CsRbK₄Te₂H₂ (#139); HSE06; calculated band gap: 3.2 eV
Y₄InAl₂N₇ (#160); r2SCAN+rVV10; calculated band gap: 1.3 eV
MgZr₃N (#47); HSE06; calculated band gap: 0.0 eV
Cs2PdH6 (Fm-3m); r2SCAN+SOC; calculated band gap: 3.7 eV
VZn₂Al (#12); HSE06; calculated band gap: 0.0 eV
ZrHf₂SSe₅ (#156), at 1 GPa; LDA; calculated band gap: 0.3 eV
PdTeBr₂ (#11); PBEsol+DMFT; calculated band gap: 0.4 eV
RuCo₂Ag (#156), at 3 GPa; PBEsol; calculated band gap: 0.0 eV
zincblende magnesium selenide, -1.2% biaxial strain in the (111) plane; HSE06; calculated band gap: 3.6 eV [experiment: unstrained MgSe (zincblende, F-43m): band gap = 4.0 eV]
InAlPSb (Pmm2), on the lattice of InGaPSb; HSE06; calculated band gap: 0.9 eV
calcium fluoride (#225), -1.5% uniaxial strain along [111]; GW (G₀W₀@r2SCAN); calculated band gap: 10.9 eV [experiment: unstrained CaF2 (Fm-3m): band gap = 12.5 eV]
Sn₃SiO₈ (#5); vdW-DF-C09; calculated band gap: 2.8 eV